First-principles data

SiH adsorbate layer on the mixed Mo–Si termination of tetragonal MoSi<sub>2</sub>(110), 1.25 nm² surface supercell by rev-vdW-DF2 (remark: not checked against measurements) → mean formation energy per adsorbate (13.6 per nm², against SiH4(g) and H2(g)) -0.34 eV, mean formation energy per adsorbate (16.8 per nm², against SiH4(g) and H2(g)) 0.07 eV
gaseous BH2(iPr), name: isopropylborane by PBE0-D3(BJ)//ωB97X-D3(BJ) → vertical ionization energy 10.48 eV, adiabatic ionization energy 9.27 eV
gas-phase ion-pair formation e⁻ + InH(NMe3) → In(NMe3)⁺ + H⁻ + e⁻ by CCSD(T)//ωB97X-D3(BJ) (remark: not checked against measurements) → thermochemical threshold energy at 0 K 6.62 eV
elementary step cyclo[CH(CH<sub>2</sub>CH<sub>3</sub>)CH<sub>2</sub>CH<sub>2</sub>CH<sub>2</sub>CH<sub>2</sub>]* ⟶ cyclo[C(CH<sub>2</sub>CH<sub>3</sub>)CH<sub>2</sub>CH<sub>2</sub>CH<sub>2</sub>CH<sub>2</sub>]* + H* on the Ni-terminated (100) facet of δ-Ni<sub>2</sub>Si in the cell setting b < a < c by rev-vdW-DF2 → C-H distance in the transition state (breaking bond) 1.68 Å, magnitude of the transition state's imaginary frequency (rigid slab) 877 cm-1, net Bader charge on the adsorbate in the transition state -0.12 e, zero-point correction to the forward barrier -0.14 eV